First-principles data

Pb4Sn2S3Te3 (space group P3m1, trigonal), Al_Sn (next to 3 S and 3 Te), substituted fraction x = 1/6 by r²SCAN → substitutional energy -0.2 eV
ZrTiAs2 (space group P6_3mc, hexagonal), Mn_Ti, substituted fraction x = 1/8 by r²SCAN+rVV10 (remark: doubtful: it includes the strain energy of another functional's geometry) → substitutional energy 1.5 eV
CaCu2O3 (space group Pmmn, orthorhombic), Ga_Cu, substituted fraction x = 1/16 by LDA (remark: doubtful: it includes the strain energy of another functional's geometry) → substitutional energy -2.5 eV
MoIr2Co (space group Cmcm, orthorhombic), Ni_Co, substituted fraction x = 1/8 by r²SCAN → substitutional energy -0.1 eV
L12 Mn3Ge (space group Pm-3m), Co substituting for Mn, 1 in 24 by r²SCAN → substitutional energy -0.4 eV
Ti3Ru (space group P4/mmm, tetragonal), Ta_Ti (14-fold site), substituted fraction x = 1/24 by LDA (remark: doubtful: it includes the strain energy of another functional's geometry) → substitutional energy 0.0 eV
Be17Zr2 (space group R-3m, rhombohedral), Ti_Zr, substituted fraction x = 1/4 by r²SCAN+rVV10 → substitutional energy 0.6 eV
PtTe2 (space group P-3m1), Re substituting for Pt, 1 in 9 by r²SCAN (remark: doubtful: it includes the strain energy of another functional's geometry) → substitutional energy 2.1 eV
Yb2Au2Pb (space group P4/mbm, tetragonal), Sn_Pb, substituted fraction x = 1/6 by GGA-PBEsol → substitutional energy -0.3 eV
YAlO3 (space group Pnma), Ge substituting for O (5-fold site), 1 in 24 by AM05 (remark: doubtful: it includes the strain energy of another functional's geometry) → substitutional energy 12.3 eV
ZrNi4In (space group F-43m), Pd substituting for Ni, 1 in 16 by vdW-DF-C09 (remark: doubtful: it includes the strain energy of another functional's geometry) → substitutional energy 0.0 eV
NiAl8 (space group I4/mmm, tetragonal), Ga_Al (next to 11 Al and 1 Ni), substituted fraction x = 1/24 by revTPSS (remark: doubtful: it includes the strain energy of another functional's geometry) → substitutional energy 0.0 eV
Rh2CoAl4 (space group P4/mmm, tetragonal), Ir_Rh (site 1 of 2), substituted fraction x = 1/8 by MACE-MPA-0 (machine-learned potential) → substitutional energy 0.0 eV
rhombohedral BaTiO3, Mg_Ti, substituted fraction x = 1/7 by GGA-PBEsol → substitutional energy 5.6 eV
BaIrNiZn (space group R3m), Au substituting for Zn, 1 in 8 by r²SCAN+rVV10 → substitutional energy 0.3 eV
Ti2IrNiCu2Al2 (space group P-4m2), Zn substituting for Cu (site 1 of 2), 1 in 8 by r²SCAN+rVV10 → substitutional energy 0.1 eV
Zr2CuS4 (space group I41/amd), Au substituting for Cu, 1 in 4 by PET-OMAD-S (machine-learned potential) → substitutional energy 1.0 eV
GeSb4Se4 (space group P-3m1, trigonal), As_Ge, substituted fraction x = 1/4 by r²SCAN+rVV10 (remark: doubtful) → substitutional energy 1.1 eV
Co4Ga3Ge (space group P4/mmm), Fe substituting for Co (8-fold site), 1 in 16 by r²SCAN (remark: doubtful) → substitutional energy 0.8 eV
KAuC2 (space group P4/mmm, tetragonal), Hg_Au, substituted fraction x = 1/8 by AM05 (remark: doubtful: it includes the strain energy of another functional's geometry) → substitutional energy 1.3 eV
calcite-type TiBO3 (space group R-3c, rhombohedral), Zr_Ti, substituted fraction x = 1/8 by r²SCAN (remark: doubtful: the cells may differ in a second way, such as a distortion that only some of them made, so their differences needn't come from the stated change) → substitutional energy -1.1 eV
Sc4SbTe3 (space group C2/m, monoclinic), I_Te (site 1 of 2), substituted fraction x = 1/18 by LDA (remark: doubtful: it includes the strain energy of another functional's geometry) → substitutional energy 0.7 eV
TaRhAl2 (space group P4/mmm, tetragonal), Hf_Ta, substituted fraction x = 1/8 by vdW-DF2 (remark: doubtful: it includes the strain energy of another functional's geometry) → substitutional energy -0.4 eV
Pb8SSe6Te (space group Cmmm, orthorhombic), Cl_Se (site 2 of 2), substituted fraction x = 1/12 by r²SCAN → substitutional energy -0.2 eV